First-principles data

When α′-NaV2O5 (started as Pmn21) is calculated with MACE-MPA-0 (machine-learned potential), the energy relative to the Cmcm structure is -18.09 meV/atom.

When ordered Ag2Se0.5Te0.5 [Pc] (at 1.5 GPa) is calculated with DFT (r2SCAN), the longest distance from Te to its first shell of neighbours is 3.131 Å and the change in volume is -2.484 %.